{"compound": "amorphous SiO2 with 4.1 OH per nm²", "system": "reaction [C2F3O2]* + Ru(tmm)(CO)3 → [C2F3O2]Ru(tmm)(CO)2* + CO (Ru(tmm)(CO)3 = tricarbonyl(trimethylenemethane)ruthenium) at a full inhibitor layer of CF3COOH (bound by CF3COOH + OH* → C2O2F3* + H2O; 3.4 per nm²), less one molecule per cell,, 1.45 nm² cell", "method": "r2SCAN+rVV10", "remark": "an unconfirmed saddle; one patch of a glass that a learned potential made; the slab has a lower form", "atoms-in-molecules (AIM) charge of the reacting O atom at the transition state [e]": -1.22, "atoms-in-molecules (AIM) charge of the reacting Ru atom at the transition state [e]": 0.84, "atoms-in-molecules (AIM) charge of the reacting C atom at the transition state [e]": 1.19}